Computed values

| Formula | Symmetry | Case | Functional | Largest spin moment on one atom [μB] |
|---|---|---|---|---|
| CsCuF3 | P4/mbm | (101) slab, 6.7 Å film | GGA-PBEsol | 0.477 |